DFT results

## amorphous GaZnO_x (Ga/Zn = 1/5), O atom (neighbours Ga at 1.93 Å (which has 4 O), Zn at 1.99 Å (4 O), Zn at 2.06 Å (5 O), Zn at 2.16 Å (4 O)), defect-free, melt-quenched sample 6, broadened by 1 eV, energy scale aligned to the experimental peak of ZnO
r2SCAN with a full core hole results
remark: not checked against measurements; a learned potential made the glass
peak cross-section of the O K-edge absorption (the only peak): 1.54 Mb

## amorphous GaZnO_x (Ga/Zn = 1/2), O atom (of a hydroxyl; neighbours Zn at 1.97 Å (which has 4 O), Zn at 2.07 Å (4 O), Zn at 2.08 Å (4 O); H at 0.973 Å; 0.97 Å from the defect) at interstitial H (charge +1; as a hydroxyl; nearest metals Zn at 2.5 Å, Zn at 2.5 Å, Zn at 2.5 Å, Zn at 2.8 Å and Zn at 2.8 Å), broadened by 1 eV, energy scale aligned to the experimental peak of ZnO
LAK with a full core hole on r2SCAN geometries results
remark: not checked against measurements; a learned potential made the glass
peak cross-section of the O K-edge absorption (1st of 4 peaks): 1.83 Mb
peak cross-section of the O K-edge absorption (2nd of 4 peaks): 1.03 Mb
peak cross-section of the O K-edge absorption (3rd of 4 peaks): 0.51 Mb
peak cross-section of the O K-edge absorption (4th of 4 peaks): 0.43 Mb

## amorphous GaZnO_x (Ga/Zn = 1/1), O atom (neighbours Ga at 1.90 Å (which has 4 O), Zn at 2.01 Å (4 O), Zn at 2.06 Å (4 O), Zn at 2.12 Å (4 O)), defect-free, melt-quenched sample 8, broadened by 1 eV, energy scale aligned to the experimental peak of ZnO
r2SCAN with half a core hole results
remark: not checked against measurements; a learned potential made the glass
peak cross-section of the O K-edge absorption (1st of 2 peaks): 1.64 Mb
peak cross-section of the O K-edge absorption (2nd of 2 peaks): 1.03 Mb

## amorphous InZnO_x (In/Zn = 1/3), O atom (neighbours Zn at 1.96 Å (which has 4 O), In at 2.08 Å (5 O), In at 2.15 Å (6 O), Zn at 2.26 Å (4 O)), defect-free, melt-quenched sample 5, broadened by 1 eV, energy scale aligned to the experimental peak of ZnO
r2SCAN with half a core hole results
remark: not checked against measurements; a learned potential made the glass
peak cross-section of the O K-edge absorption (1st of 3 peaks): 1.16 Mb
peak cross-section of the O K-edge absorption (2nd of 3 peaks): 0.89 Mb
peak cross-section of the O K-edge absorption (3rd of 3 peaks): 0.81 Mb

## amorphous In-Zn oxide (In:Zn = 1:2), O atom (neighbours Zn at 1.96 Å (which has 4 O), Zn at 2.01 Å (4 O), Zn at 2.02 Å (4 O), In at 2.13 Å (5 O)), defect-free, quenched sample 6, 1 eV broadening, energy scale calibrated to ZnO's measured peak
LAK with a full core hole on r2SCAN geometries results
remark: not checked against measurements; a learned potential made the glass
peak cross-section of the O K-edge absorption (1st of 2 peaks): 1.10 Mb
peak cross-section of the O K-edge absorption (2nd of 2 peaks): 0.68 Mb

## amorphous InGaZnO_x (In/Ga/Zn molar ratio 1/4/1), O atom (neighbours Ga at 1.86 Å (which has 4 O), Ga at 1.97 Å (5 O), In at 2.06 Å (5 O)), defect-free, melt-quenched sample 3, broadened by 1 eV, energy scale aligned to the experimental peak of ZnO
LAK with a full core hole on r2SCAN geometries results
remark: not checked against measurements; a learned potential made the glass
peak cross-section of the O K-edge absorption (1st of 2 peaks): 1.16 Mb
peak cross-section of the O K-edge absorption (2nd of 2 peaks): 0.43 Mb

## low-density a-InGaZnO4 (ρ = 5.24 g/cm³), O atom (neighbours Ga at 1.85 Å (which has 4 O), Zn at 2.10 Å (4 O), In at 2.22 Å (5 O), In at 2.25 Å (5 O)), defect-free, melt-quenched sample 7, broadened by 1 eV, energy scale aligned to the experimental peak of ZnO
r2SCAN with a full core hole results
remark: not checked against measurements; a learned potential made the glass
peak cross-section of the O K-edge absorption (1st of 4 peaks): 1.47 Mb
peak cross-section of the O K-edge absorption (2nd of 4 peaks): 0.69 Mb
peak cross-section of the O K-edge absorption (3rd of 4 peaks): 0.68 Mb
peak cross-section of the O K-edge absorption (4th of 4 peaks): 0.60 Mb

## amorphous In-Ga oxide (In:Ga = 3:1), O atom (neighbours Ga at 1.93 Å (which has 4 O), In at 2.14 Å (4 O), Ga at 2.22 Å (5 O), In at 2.24 Å (5 O)), defect-free, quenched sample 7, 1 eV broadening, energy scale calibrated to ZnO's measured peak
r2SCAN with half a core hole results
remark: not checked against measurements; a learned potential made the glass
peak cross-section of the O K-edge absorption (1st of 3 peaks): 1.08 Mb
peak cross-section of the O K-edge absorption (2nd of 3 peaks): 1.03 Mb
peak cross-section of the O K-edge absorption (3rd of 3 peaks): 0.97 Mb

## amorphous InZnO_x (In/Zn = 2/1), O atom (neighbours Zn at 1.89 Å (which has 4 O), In at 2.11 Å (6 O), In at 2.18 Å (6 O), In at 2.27 Å (6 O)), defect-free, melt-quenched sample 7, broadened by 1 eV, energy scale aligned to the experimental peak of ZnO
r2SCAN with half a core hole results
remark: not checked against measurements; a learned potential made the glass
peak cross-section of the O K-edge absorption (1st of 3 peaks): 0.80 Mb
peak cross-section of the O K-edge absorption (2nd of 3 peaks): 1.32 Mb
peak cross-section of the O K-edge absorption (3rd of 3 peaks): 0.56 Mb

## amorphous InGaO_x (In/Ga = 2/1), O atom (of a hydroxyl; neighbours Ga at 1.89 Å (which has 4 O), In at 2.33 Å (6 O), In at 2.35 Å (6 O); H at 1.003 Å; 1.0 Å from the defect) at interstitial H (charge +1; as a hydroxyl; nearest metals Ga at 2.3 Å, In at 2.4 Å, Ga at 2.6 Å, In at 3.0 Å and In at 3.4 Å), broadened by 1 eV, energy scale aligned to the experimental peak of ZnO
r2SCAN with a full core hole results
remark: not checked against measurements; a learned potential made the glass
peak cross-section of the O K-edge absorption (1st of 4 peaks): 0.99 Mb
peak cross-section of the O K-edge absorption (2nd of 4 peaks): 1.18 Mb
peak cross-section of the O K-edge absorption (3rd of 4 peaks): 0.94 Mb
peak cross-section of the O K-edge absorption (4th of 4 peaks): 0.47 Mb

## amorphous In2O3, O atom (of a hydroxyl; neighbours In at 2.22 Å (which has 6 O), In at 2.25 Å (6 O), In at 2.27 Å (6 O); H at 0.985 Å; 0.98 Å from the defect) at interstitial H (charge +1; as a hydroxyl; nearest metals In at 2.4 Å, In at 2.7 Å, In at 2.8 Å, In at 2.9 Å and In at 3.7 Å), broadened by 1 eV, energy scale aligned to the experimental peak of ZnO
LAK with a full core hole on r2SCAN geometries results
remark: not checked against measurements; a learned potential made the glass
peak cross-section of the O K-edge absorption (1st of 2 peaks): 1.12 Mb
peak cross-section of the O K-edge absorption (2nd of 2 peaks): 0.83 Mb

## amorphous In-Ga-Zn oxide (In:Ga:Zn = 2:1:3), O atom (neighbours Ga at 1.84 Å (which has 4 O), Zn at 2.03 Å (4 O), In at 2.17 Å (6 O), In at 2.20 Å (6 O)), defect-free, quenched sample 3, 1 eV broadening, energy scale calibrated to ZnO's measured peak
LAK with a full core hole on r2SCAN geometries results
remark: not checked against measurements; a learned potential made the glass
peak cross-section of the O K-edge absorption (1st of 4 peaks): 1.03 Mb
peak cross-section of the O K-edge absorption (2nd of 4 peaks): 0.97 Mb
peak cross-section of the O K-edge absorption (3rd of 4 peaks): 0.70 Mb
peak cross-section of the O K-edge absorption (4th of 4 peaks): 0.38 Mb

## amorphous InZnO_x (In/Zn = 1/5), O atom (neighbours Zn at 1.84 Å (which has 3 O), Zn at 1.96 Å (4 O), Zn at 1.96 Å (4 O), Zn at 2.21 Å (5 O)), defect-free, melt-quenched sample 6, broadened by 1 eV, energy scale aligned to the experimental peak of ZnO
r2SCAN with a full core hole results
remark: not checked against measurements; a learned potential made the glass
peak cross-section of the O K-edge absorption (1st of 2 peaks): 0.95 Mb
peak cross-section of the O K-edge absorption (2nd of 2 peaks): 0.62 Mb

## amorphous InGaZnO_x (In/Ga/Zn molar ratio 3/2/1), O atom (neighbours Ga at 1.82 Å (which has 4 O), In at 2.13 Å (6 O), In at 2.19 Å (6 O); 3.36 Å from the defect) at an O vacancy (charge +2; the missing O was bonded to 1 In and 2 Ga; nearest metals In at 2.3 Å, Ga at 2.3 Å, Ga at 2.4 Å, In at 2.9 Å and In at 3.4 Å), broadened by 1 eV, energy scale aligned to the experimental peak of ZnO
LAK with a full core hole on r2SCAN geometries results
remark: not checked against measurements; a learned potential made the glass; includes a lasting rearrangement of the glass
peak cross-section of the O K-edge absorption (1st of 5 peaks): 0.96 Mb
peak cross-section of the O K-edge absorption (2nd of 5 peaks): 0.96 Mb
peak cross-section of the O K-edge absorption (3rd of 5 peaks): 0.76 Mb
peak cross-section of the O K-edge absorption (4th of 5 peaks): 0.40 Mb
peak cross-section of the O K-edge absorption (5th of 5 peaks): 0.36 Mb

## amorphous GaZnO_x (Ga/Zn = 5/1), O atom (neighbours Ga at 1.84 Å (which has 4 O), Ga at 1.86 Å (4 O), Ga at 2.16 Å (5 O), Zn at 2.29 Å (5 O)), defect-free, melt-quenched sample 2, broadened by 1 eV, energy scale aligned to the experimental peak of ZnO
r2SCAN with a full core hole results
remark: not checked against measurements; a learned potential made the glass
peak cross-section of the O K-edge absorption (1st of 2 peaks): 1.24 Mb
peak cross-section of the O K-edge absorption (2nd of 2 peaks): 0.54 Mb

## amorphous Ga-Zn oxide (Ga:Zn = 2:1), O atom (of a hydroxyl; neighbours Ga at 1.90 Å (which has 4 O), Zn at 2.11 Å (5 O), Zn at 2.14 Å (5 O); H at 1.000 Å; 1.0 Å from the defect) at interstitial H (charge +1; as a hydroxyl; nearest metals Ga at 2.3 Å, Zn at 2.4 Å, Ga at 2.5 Å, Ga at 2.5 Å and Zn at 2.6 Å), 1 eV broadening, energy scale calibrated to ZnO's measured peak
r2SCAN with a full core hole results
remark: not checked against measurements; a learned potential made the glass
peak cross-section of the O K-edge absorption (1st of 2 peaks): 1.08 Mb
peak cross-section of the O K-edge absorption (2nd of 2 peaks): 1.70 Mb

## amorphous InGaZnO_x (In/Ga/Zn molar ratio 1/2/1), O atom (neighbours Ga at 1.80 Å (which has 4 O), Zn at 1.89 Å (4 O), In at 2.05 Å (5 O)), quenched configuration 5, free of defects, after an energy-lowering rearrangement, broadening width 1 eV, measured ZnO peak used as the energy calibration standard
LAK with a full core hole on r2SCAN geometries results
remark: not checked against measurements; a learned potential made the glass
peak cross-section of the O K-edge absorption (1st of 2 peaks): 0.84 Mb
peak cross-section of the O K-edge absorption (2nd of 2 peaks): 0.79 Mb

## amorphous InGaO_x (In/Ga = 1/1), O atom (neighbours Ga at 1.92 Å (which has 5 O), In at 2.08 Å (5 O), In at 2.10 Å (5 O)), defect-free, melt-quenched sample 6, broadened by 1 eV, energy scale aligned to the experimental peak of ZnO
LAK with a full core hole on r2SCAN geometries results
remark: not checked against measurements; a learned potential made the glass
peak cross-section of the O K-edge absorption (1st of 3 peaks): 0.85 Mb
peak cross-section of the O K-edge absorption (2nd of 3 peaks): 0.94 Mb
peak cross-section of the O K-edge absorption (3rd of 3 peaks): 0.46 Mb

## amorphous InGaZnO_x (In/Ga/Zn molar ratio 2/3/1), O atom (neighbours Zn at 2.03 Å (which has 5 O), In at 2.11 Å (6 O), In at 2.12 Å (5 O), In at 2.34 Å (6 O)), defect-free, melt-quenched sample 7, broadened by 1 eV, energy scale aligned to the experimental peak of ZnO
LAK with a full core hole on r2SCAN geometries results
remark: not checked against measurements; a learned potential made the glass
peak cross-section of the O K-edge absorption (1st of 3 peaks): 1.06 Mb
peak cross-section of the O K-edge absorption (2nd of 3 peaks): 0.86 Mb
peak cross-section of the O K-edge absorption (3rd of 3 peaks): 0.32 Mb

## amorphous InGaZnO_x (In/Ga/Zn molar ratio 1/1/2), O atom (neighbours Ga at 1.87 Å (which has 4 O), Zn at 1.90 Å (3 O), Zn at 2.00 Å (4 O), Zn at 2.38 Å (4 O)), defect-free, melt-quenched sample 5, broadened by 1 eV, energy scale aligned to the experimental peak of ZnO
r2SCAN with half a core hole results
remark: not checked against measurements; a learned potential made the glass
peak cross-section of the O K-edge absorption (1st of 2 peaks): 1.60 Mb
peak cross-section of the O K-edge absorption (2nd of 2 peaks): 0.50 Mb

## amorphous InZnO_x (In/Zn = 5/1), O atom (neighbours Zn at 2.02 Å (which has 4 O), In at 2.09 Å (6 O), In at 2.21 Å (6 O), In at 2.29 Å (6 O)), defect-free, melt-quenched sample 6, broadened by 1 eV, energy scale aligned to the experimental peak of ZnO
r2SCAN with half a core hole results
remark: not checked against measurements; a learned potential made the glass
peak cross-section of the O K-edge absorption (1st of 2 peaks): 1.09 Mb
peak cross-section of the O K-edge absorption (2nd of 2 peaks): 1.07 Mb

## amorphous InGaO_x (In/Ga = 1/5), O atom (neighbours Ga at 1.81 Å (which has 4 O), Ga at 1.82 Å (4 O)), defect-free, melt-quenched sample 8, broadened by 1 eV, energy scale aligned to the experimental peak of ZnO
r2SCAN with half a core hole results
remark: not checked against measurements; a learned potential made the glass
peak cross-section of the O K-edge absorption (1st of 4 peaks): 1.07 Mb
peak cross-section of the O K-edge absorption (2nd of 4 peaks): 0.87 Mb
peak cross-section of the O K-edge absorption (3rd of 4 peaks): 0.68 Mb
peak cross-section of the O K-edge absorption (4th of 4 peaks): 0.61 Mb

## amorphous In-Ga oxide (In:Ga = 1:2), O atom (of a hydroxyl; neighbours Ga at 1.87 Å (which has 4 O), In at 2.17 Å (6 O); H at 1.016 Å; 1.02 Å from the defect) at interstitial H (charge +1; as a hydroxyl; nearest metals Ga at 2.3 Å, In at 2.5 Å, Ga at 2.7 Å, Ga at 2.8 Å and In at 3.1 Å), 1 eV broadening, energy scale calibrated to ZnO's measured peak
LAK with a full core hole on r2SCAN geometries results
remark: not checked against measurements; a learned potential made the glass
peak cross-section of the O K-edge absorption (1st of 2 peaks): 0.74 Mb
peak cross-section of the O K-edge absorption (2nd of 2 peaks): 1.49 Mb